clean Ru(0001), MoCl5 adsorbed on a full inhibitor layer of butanal (bound by butanal → C4H7O* + ½ H2; 3.8 per nm²), less one molecule per cell,, 1.57 nm² cell, gas at 10 Pa by transition-state theory on r2SCAN+rVV10 (remark: not checked against measurements; the inhibitors move aside, over an unknown barrier; with estimated vibrations) => log10 of the equilibrium fractional coverage by the intact molecule at 400 °C, ignoring reactions 0.0
methyl-terminated amorphous SiO2 with residual OH (2.8 Si-CH3 and 1.4 OH per nm²), a model of SiOCH, H2 adsorbed on a full inhibitor layer of hexafluoroacetylacetone (enol) (bound by Hhfac + OH* → C5HO2F6* + H2O; 0.7 per nm²), 1.45 nm² cell, gas at 10 Pa by transition-state theory on r2SCAN+rVV10 (remark: this method missed its lab check on layers' densities and losses; one patch of a glass that a learned potential made; the slab may have a lower form) => log10 of the equilibrium fractional coverage by the intact molecule at 250 °C, ignoring reactions -7.4
amorphous Si3N4 with 4.3 NH2 and 4.3 NH per nm², methanesulfonic acid adsorbed, 1.16 nm² cell, gas at 10 Pa by transition-state theory on rev-vdW-DF2//r2SCAN+rVV10 (remark: not checked against measurements; one patch of a glass that a learned potential made; the slab has a lower form) => log10 of the equilibrium fractional coverage by the intact molecule at 250 °C, ignoring reactions -4.0
bare TiN(100) surface, HfCl4 adsorbed on a full inhibitor layer of bis(dimethylamino)dimethylsilane (bound by SiMe2(NMe2)2 → SiC4H12N* + C2H6N*; 1.1 per nm²), less one molecule per cell,, 1.78 nm² cell, gas at 10 Pa by transition-state theory on rev-vdW-DF2//r2SCAN+rVV10 (remark: not checked against measurements; with estimated vibrations) => log10 of the equilibrium fractional coverage by the intact molecule at 250 °C, ignoring reactions 0.0
bare W(110), MoO2Cl2 adsorbed on a full inhibitor layer of bis(dimethylamino)dimethylsilane (bound by SiMe2(NMe2)2 → SiC4H12N* + C2H6N*; 1.3 per nm²), less one molecule per cell,, 1.48 nm² cell, gas at 10 Pa by transition-state theory on optB88-vdW//r2SCAN+rVV10 (remark: not checked against measurements; with estimated vibrations) => log10 of the equilibrium fractional coverage by the intact molecule at 400 °C, ignoring reactions 0.0
OH-terminated amorphous Al2O3 (7.2 OH nm⁻²), MoCl5 adsorbed on a full inhibitor layer of aniline (bound by aniline + OH* → C6H6N* + H2O; 4.5 per nm²), less one molecule per cell,, 1.11 nm² cell, gas at 10 Pa by transition-state theory on rev-vdW-DF2//r2SCAN+rVV10 (remark: not checked against measurements; one patch of a glass that a learned potential made; the adsorbed precursor has a lower state, perhaps behind a barrier; the slab has a lower form; with estimated vibrations) => log10 of the equilibrium fractional coverage by the intact molecule at 400 °C, ignoring reactions -8.9